r²SCAN gives Ca3PbH2(1 1 0) in No. 63 (20.8 Å slab) a distance between the film's outermost nuclei of 19.81 Å and a shortest distance between two atoms of 2.182 Å.
r²SCAN gives BaAg2In2(1 0 0) in No. 129 (7.2 Å slab) (remark: doubtful: the cells may differ in a second way, such as a distortion that only some of them made, so their differences needn't come from the stated change) a distance between the film's outermost nuclei of 5.007 Å.
HSE06 gives calcium nitride hydride(11-20) in No. 166 (14.1 Å slab) a distance between the film's outermost nuclei of 12.23 Å and a shortest distance between two atoms of 2.255 Å.
HSE06 predicts that a (1 1 1) slab of lithium hexahydridoplatinate(IV) in No. 225 (3.8 Å slab) has a distance between the film's outermost nuclei of 1.964 Å and a shortest distance between two atoms of 1.633 Å.
HSE06 predicts that rubidium hydrogen sulfide(0 1 0) in No. 11 (15.1 Å slab) has a distance between the film's outermost nuclei of 14.05 Å and a shortest distance between two atoms of 1.344 Å.
HSE06 predicts that CaPtH4(1 0 0) in No. 71 (7.7 Å slab) has a distance between the film's outermost nuclei of 6.307 Å and a shortest distance between two atoms of 1.633 Å.
PBEsol gives B2 DyAl(1 1 0) (5.0 Å slab) a distance between the film's outermost nuclei of 3.243 Å.
HSE06 predicts that the (010) surface of LiLa2O3H in Immm (5.6 Å film) has a distance between the film's outermost nuclei of 4.418 Å and a shortest distance between two atoms of 1.779 Å.
HSE06 gives the (0001) surface of hexagonal LaH3O3 in P63/m (9.5 Å film) a distance between the film's outermost nuclei of 8.976 Å and a shortest distance between two atoms of 0.959 Å.
HSE06 predicts that the (100) surface of TlHBr2 in I4/mcm (3.7 Å film) has a distance between the film's outermost nuclei of 1.912 Å and a shortest distance between two atoms of 1.703 Å.
HSE06 predicts that the (11-20) surface of NaHS in R3m (11.1 Å film) has a distance between the film's outermost nuclei of 10.13 Å and a shortest distance between two atoms of 1.346 Å.
PBEsol gives Au8InSn2(0 0 1) in No. 12 (19.3 Å slab) (remark: doubtful: the cells may differ in a second way, such as a distortion that only some of them made, so their differences needn't come from the stated change) a distance between the film's outermost nuclei of 19.05 Å.
HSE06 gives SrHOBr(0 1 0) in No. 12 (6.4 Å slab) a distance between the film's outermost nuclei of 4.791 Å and a shortest distance between two atoms of 0.956 Å.
PBEsol predicts that BaSr3Pd(1 1 0) in No. 36 (14.8 Å slab) (remark: doubtful: the cells may differ in a second way, such as a distortion that only some of them made, so their differences needn't come from the stated change) has a distance between the film's outermost nuclei of 13.13 Å.
PBEsol gives the (100) surface of HPN2 in P212121 (7.0 Å film) a distance between the film's outermost nuclei of 6.357 Å and a shortest distance between two atoms of 1.033 Å.
HSE06 predicts that the (11-20) surface of SrHOI in P63mc (8.4 Å film) has a distance between the film's outermost nuclei of 7.547 Å and a shortest distance between two atoms of 0.960 Å.